| Formula | System | Theory | Remark | Result |
|---|---|---|---|---|
| Si40C44H60 model of a-SiC:H at 42 at% H | one Xe atom, at the migration bottleneck of one glass model, centred 1.04 Å from the nearest atom before gas insertion, tightest contact 2.36 Å from guest Xe to host H | r2SCAN+rVV10 | not checked against measurements; the glass is a bond-switching model; the top is approximate, as no saddle converged | permeation activation energy E_P (maximum along the most favorable pathway through the glass, measured from the free gas) 4.33 eV; energy barrier for diffusion along the easiest path through the glass (highest point minus lowest-energy site) 3.67 eV; zero-point energy correction to the permeation barrier 0.02 eV |
| normal-density amorphous SiO2 generated by bond switching | one CO2 molecule, one supercell's bottleneck, ring window of 7 Si + 7 O atoms, centered 2.5 Å from the nearest atom of the guest-free host, minimum contact distance d(O–O) = 2.49 Å | rev-vdW-DF2 on r2SCAN+rVV10 geometries | not checked against measurements; the glass is a bond-switching model | permeation activation energy E_P (maximum along the most favorable pathway through the glass, measured from the free gas) 0.62 eV; energy barrier for diffusion along the easiest path through the glass (highest point minus lowest-energy site) 1.05 eV |
| OSG network (SiCOH) of composition Si22C22O33H66 with as many CH3 groups as silicon atoms | one NH3 molecule, at one supercell's bottleneck, with a closest H–H contact of 2.10 Å and its centre 1.51 Å from the nearest atom of the empty host | r2SCAN on r2SCAN+rVV10 geometries | not checked against measurements; the glass is a bond-switching model; one of the path's saddles is unconfirmed, so the barrier may be too low | permeation activation energy E_P (maximum along the most favorable pathway through the glass, measured from the free gas) 0.13 eV; energy barrier for diffusion along the easiest path through the glass (highest point minus lowest-energy site) 0.33 eV |
| hydrogenated amorphous Si network (H12Si108) in which 10% of the atoms are H | one H2O molecule, at the diffusion bottleneck of one model cell, within a ring of 16 silicon atoms, centred 1.42 Å from the nearest atom of the undistorted glass, with a closest contact of 1.39 Å between H and H | rev-vdW-DF2 on r2SCAN+rVV10 geometries | not checked against measurements; a learned potential made the glass; for the intact gas, which may also react with the glass; one of the path's saddles is unconfirmed, so the barrier may be too low | permeation activation energy E_P (maximum along the most favorable pathway through the glass, measured from the free gas) 0.98 eV; energy barrier for diffusion along the easiest path through the glass (highest point minus lowest-energy site) 1.24 eV |
| Si2N2O glass | one H2 molecule, passing through a ring of 5 Si, 4 N and 1 O at one cell's bottleneck, centered 1.87 Å from the nearest atom of the glass before gas insertion, closest approach H to N 1.93 Å | r2SCAN on r2SCAN+rVV10 geometries | not checked against measurements; a learned potential made the glass | permeation activation energy E_P (maximum along the most favorable pathway through the glass, measured from the free gas) 1.77 eV; energy barrier for diffusion along the easiest path through the glass (highest point minus lowest-energy site) 1.76 eV |
| porous organosilicate glass (SiCOH) with two methyl groups to three Si (modelled as Si27C18O45H54) | one Ar atom, at one cell's bottleneck, centred 2.87 Å from the nearest atom of the undisturbed glass, closest contact Ar to H 2.98 Å | r2SCAN on r2SCAN+rVV10 geometries | not checked against measurements; the glass is a bond-switching model; the top is approximate, as no saddle converged | permeation activation energy E_P (maximum along the most favorable pathway through the glass, measured from the free gas) -0.02 eV; energy barrier for diffusion along the easiest path through the glass (highest point minus lowest-energy site) 0.03 eV |
| OSG network (SiCOH) of composition Si30C10O55H30 with a third as many CH3 groups as silicon atoms | one Kr atom, at the migration bottleneck of one glass model, centred 1.52 Å from the nearest atom before gas insertion, tightest contact 2.78 Å from guest Kr to host H | PBE0-D3(BJ) on r2SCAN+rVV10 geometries | not checked against measurements; the glass is a bond-switching model | permeation activation energy E_P (maximum along the most favorable pathway through the glass, measured from the free gas) 0.11 eV; energy barrier for diffusion along the easiest path through the glass (highest point minus lowest-energy site) 0.36 eV |
| amorphous SiOC (9 at.% C, no H, modeled as Si42C10O64) | one Xe atom, at the bottleneck of one simulation cell, within a ring of 12 Si, 1 C and 11 O, centered 2.75 Å from the nearest atom of the unperturbed glass, shortest contact Xe···O 2.95 Å | PBE0-D3(BJ) on r2SCAN+rVV10 geometries | not checked against measurements; the glass is a bond-switching model; the top is approximate, as no saddle converged | permeation activation energy E_P (maximum along the most favorable pathway through the glass, measured from the free gas) 0.23 eV; energy barrier for diffusion along the easiest path through the glass (highest point minus lowest-energy site) 0.67 eV |
| organosilicate glass (SiCOH) with 25% of the bridging O atoms replaced by CH2 (Si32C16O48H32 supercell) | one NO molecule, at the bottleneck of one cell, ring of 8 Si, 2 C and 6 O atoms, centered 1.35 Å from the nearest atom of the unperturbed glass, shortest contact O–H 2.33 Å | r2SCAN+rVV10 | not checked against measurements; the glass is a bond-switching model; the search can miss sites where the gas takes an electron or reacts | permeation activation energy E_P (maximum along the most favorable pathway through the glass, measured from the free gas) 0.31 eV; zero-point energy correction to the permeation barrier 0.04 eV |
| a-SiOₓ (x = 1.5, Si44O66 model) | one H2O molecule, bottleneck of one cell, ring = 10 Si + 9 O, d(bottleneck center–nearest atom) = 2.52 Å in the unperturbed host, guest–host d_min = 1.76 Å for H···O | r2SCAN on r2SCAN+rVV10 geometries | not checked against measurements; the glass is a bond-switching model | permeation activation energy E_P (maximum along the most favorable pathway through the glass, measured from the free gas) -0.03 eV; energy barrier for diffusion along the easiest path through the glass (highest point minus lowest-energy site) 0.41 eV |
| BPSG with an atomic ratio B:P:Si = 3:2:14 (modeled as Si28B6P4O75) | one HCl molecule, one cell's bottleneck, ring composition 5 Si, 1 B, 1 P, 7 O, center 2.22 Å from the nearest unperturbed host atom, shortest guest–host distance 2.19 Å (H–O) | r2SCAN on r2SCAN+rVV10 geometries | not checked against measurements; the glass is a bond-switching model; for the intact gas, which may also react with the glass | permeation activation energy E_P (maximum along the most favorable pathway through the glass, measured from the free gas) 1.23 eV; energy barrier for diffusion along the easiest path through the glass (highest point minus lowest-energy site) 1.53 eV |
| amorphous Si4O5N2 | one CO2 molecule, at one cell's bottleneck, in a ring of 6 Si, 3 N and 3 O atoms, centred 1.77 Å from the nearest atom of the undisturbed glass, closest contact C to O 2.40 Å | PBE0-D3(BJ) on r2SCAN+rVV10 geometries | not checked against measurements; a learned potential made the glass; for the intact gas, which may also react with the glass | permeation activation energy E_P (maximum along the most favorable pathway through the glass, measured from the free gas) 1.42 eV; energy barrier for diffusion along the easiest path through the glass (highest point minus lowest-energy site) 1.86 eV |
| fluorinated silicate glass (SiOF) containing 7 at.% F (Si36F8O68 cell) | one Ne atom, bottleneck of one cell, ring = 11 Si + 11 O, d(bottleneck center–nearest atom) = 2.17 Å in the unperturbed host, guest–host d_min = 2.53 Å for Ne···O | rev-vdW-DF2 on r2SCAN+rVV10 geometries | not checked against measurements; the glass is a bond-switching model | permeation activation energy E_P (maximum along the most favorable pathway through the glass, measured from the free gas) 0.27 eV; energy barrier for diffusion along the easiest path through the glass (highest point minus lowest-energy site) 0.37 eV |
| amorphous SiOCN with 11% H (modelled as Si40O40N18C10H14) | one CO molecule, at one cell's bottleneck, in a ring of 9 Si, 3 C, 3 N and 3 O atoms, centred 2.23 Å from the nearest atom of the undisturbed glass, closest contact O to H 2.38 Å | r2SCAN on r2SCAN+rVV10 geometries | not checked against measurements; the glass is a bond-switching model; for the intact gas, which may also react with the glass; the barrier is only a lower bound for its path | permeation activation energy E_P (maximum along the most favorable pathway through the glass, measured from the free gas) 0.95 eV; energy barrier for diffusion along the easiest path through the glass (highest point minus lowest-energy site) 1.07 eV |
| a-SiN:H ([H] = 20 at.%, cell composition Si44N62H26) | one Xe atom, bottleneck site of one supercell, within a ring formed by 7 Si and 7 N atoms, centred 1.38 Å from the closest atom of the undistorted network, shortest contact Xe···H = 2.28 Å | r2SCAN on r2SCAN+rVV10 geometries | not checked against measurements; the glass is a bond-switching model; bonds of the glass change | permeation activation energy E_P (maximum along the most favorable pathway through the glass, measured from the free gas) 6.82 eV |
| TiSi2O6 glass | one H2 molecule, at the bottleneck of one simulation cell, within a ring of 3 Ti, 3 Si and 6 O, centered 2.16 Å from the nearest atom of the unperturbed glass, shortest contact H···O 2.19 Å | r2SCAN+rVV10 | not checked against measurements; a learned potential made the glass | permeation activation energy E_P (maximum along the most favorable pathway through the glass, measured from the free gas) 0.42 eV; energy barrier for diffusion along the easiest path through the glass (highest point minus lowest-energy site) 0.56 eV; zero-point energy correction to the permeation barrier 0.12 eV |
| a-SiBCN containing 8 at.% H (Si28B24N54C8H10 cell) | one Kr atom, in the ring of 3 Si, 4 B, 1 C and 6 N atoms forming one cell's bottleneck, centered 1.44 Å from the closest atom of the undeformed glass, with a closest contact of 2.46 Å between Kr and H | r2SCAN+rVV10 | not checked against measurements; the glass is a bond-switching model; bonds of the glass change | permeation activation energy E_P (maximum along the most favorable pathway through the glass, measured from the free gas) 3.37 eV; energy barrier for diffusion along the easiest path through the glass (highest point minus lowest-energy site) 3.81 eV; zero-point energy correction to the permeation barrier 0.02 eV |
| amorphous SiCN:H dielectric whose H atomic fraction is 21% (represented by Si46N32C26H28) | one Xe atom, at the diffusion bottleneck of one supercell, ring containing 11 Si, 5 C and 6 N, centred 1.83 Å from the nearest atom of the undistorted network, closest approach Xe···H 2.49 Å | r2SCAN+rVV10 | not checked against measurements; the glass is a bond-switching model | permeation activation energy E_P (maximum along the most favorable pathway through the glass, measured from the free gas) 1.62 eV; zero-point energy correction to the permeation barrier 0.01 eV |
| amorphous SiCN:H dielectric whose H atomic fraction is 39% (represented by Si36N22C28H54) | one NH3 molecule | r2SCAN+rVV10 | not checked against measurements; the glass is a bond-switching model; in some cells a lower path may be missing | median permeation activation energy E_P (5 cells, maximum along the most favorable pathway through the glass, measured from the free gas) 0.21 eV; activation energy for permeation with ZPE correction (peak of the most favourable route through the glass, measured from the free gas, median across 5 cells) 0.30 eV; median migration energy E_m of 5 model cells (deepest site to the peak of the lowest-barrier path across the glass) 0.90 eV; diffusion barrier height ΔE‡ + ΔZPE (highest point of the easiest path through the glass minus the lowest site, median of 5 cells) 0.92 eV |
| a-SiO2 (1 OH per 6 Si, Si36O75H6 supercell) | one Xe atom, bottleneck site of one supercell, within a ring formed by 10 Si and 10 O atoms, centred 1.85 Å from the closest atom of the undistorted network, shortest contact Xe···H = 2.86 Å | r2SCAN on r2SCAN+rVV10 geometries | not checked against measurements; the glass is a bond-switching model | permeation activation energy E_P (maximum along the most favorable pathway through the glass, measured from the free gas) 2.96 eV; energy barrier for diffusion along the easiest path through the glass (highest point minus lowest-energy site) 2.69 eV |
| hydrogenated a-C containing 36 atom % H (C96H54 supercell) | one N2 molecule, one cell's permeation bottleneck, inside a ring of 17 C, center 1.58 Å from the nearest original glass atom position, tightest contact 2.01 Å from N to H | rev-vdW-DF2 on r2SCAN+rVV10 geometries | not checked against measurements; the glass is a bond-switching model; for the intact gas, which may also react with the glass | permeation activation energy E_P (maximum along the most favorable pathway through the glass, measured from the free gas) 2.01 eV; energy barrier for diffusion along the easiest path through the glass (highest point minus lowest-energy site) 2.06 eV |
| a-SiOₓ (x = 1.75, Si40O70 model) | one H2 molecule, bottleneck of one cell, ring = 10 Si + 9 O, d(bottleneck center–nearest atom) = 2.15 Å in the unperturbed host, guest–host d_min = 2.30 Å for H···O | PBE0-D3(BJ) on r2SCAN+rVV10 geometries | not checked against measurements; the glass is a bond-switching model | permeation activation energy E_P (maximum along the most favorable pathway through the glass, measured from the free gas) 0.35 eV; energy barrier for diffusion along the easiest path through the glass (highest point minus lowest-energy site) 0.50 eV |
| Si3N4 glass | one He atom, bottleneck of one cell, ring = 5 Si + 5 N, d(bottleneck center–nearest atom) = 1.91 Å in the unperturbed host, guest–host d_min = 2.10 Å for He···N | r2SCAN on r2SCAN+rVV10 geometries | not checked against measurements; a learned potential made the glass | permeation activation energy E_P (maximum along the most favorable pathway through the glass, measured from the free gas) 1.56 eV; energy barrier for diffusion along the easiest path through the glass (highest point minus lowest-energy site) 1.43 eV |
| Ga2O3 glass | one He atom, bottleneck of one cell, ring = 4 Ga + 4 O, d(bottleneck center–nearest atom) = 1.83 Å in the unperturbed host, guest–host d_min = 2.00 Å for He···O | PBE0-D3(BJ) on r2SCAN+rVV10 geometries | not checked against measurements; a learned potential made the glass | permeation activation energy E_P (maximum along the most favorable pathway through the glass, measured from the free gas) 1.37 eV; energy barrier for diffusion along the easiest path through the glass (highest point minus lowest-energy site) 1.10 eV |